DFT results

compound; space group; theory; formation energy [eV per atom]
Pb₃SnNa₄Br₁₂; I4/m; GGA-PBEsol; -1.2
TeO₂Cl₂; Fdd2; HSE06+D3(BJ); -0.4